First-principles data

Q: What does r2SCAN give for Au impurity at the Σ5 (310)[001] symmetric tilt grain boundary in face-centered cubic Cu (on a Cu site at a distance of 1.1 Å from the grain boundary plane, 1 solute atom per 0.81 nm² of boundary) (remark: this method missed its lab check)?
A: The segregation energy relative to a substitutional site in bulk Cu (negative = favorable segregation) is -0.18 eV.